DFT results

Formula & Symmetry & System & Theory & Remark & Result \\
\hline
rhombohedral Y$_{2}$Ge & R$\bar{3}$m & - & HSE06 hybrid DFT & - & min. optical phonon freq. at Γ (imag. as negative) 130.9 cm⁻¹ \\
rhombohedral W$_{2}$TaVC$_{4}$ & R$\bar{3}$m & - & DFT (PBEsol) & - & min. optical phonon freq. at Γ (imag. as negative) 67.84 cm⁻¹ \\
tetragonal BaPtAl$_{3}$ & I4mm & in the BaPtSi$_{3}$ lattice & r2SCAN meta-GGA & - & min. optical phonon freq. at Γ (imag. as negative) 85.13 cm⁻¹ \\
tetragonal MgCdPt$_{2}$In$_{2}$ & P$\bar{4}$m2 & - & r2SCAN meta-GGA & - & min. optical phonon freq. at Γ (imag. as negative) 74.51 cm⁻¹ \\
rhombohedral CaMgSe$_{2}$ & R$\bar{3}$m & - & SevenNet-l3i5 (machine-learned potential) & - & min. optical phonon freq. at Γ (imag. as negative) 97.67 cm⁻¹ \\
tetragonal BaAgAu$_{2}$Ga & I$\bar{4}$m2 & - & DFT (PBEsol) & - & min. optical phonon freq. at Γ (imag. as negative) 38.30 cm⁻¹ \\
trigonal Na$_{2}$SnF$_{6}$ (sodium hexafluorostannate(IV)) & P$\bar{3}$1m & - & r2SCAN meta-GGA & - & min. optical phonon freq. at Γ (imag. as negative) 72.67 cm⁻¹; average ε$_{∞}$ 1.957; directionally averaged long-wavelength refractive index 1.399; birefringence (n$_{e}$ − n$_{o}$) 0.002 \\
rhombohedral RuAgBi$_{2}$O$_{6}$ & R3 & - & r2SCAN meta-GGA & doubtful & min. optical phonon freq. at Γ (imag. as negative) 58.00 cm⁻¹ \\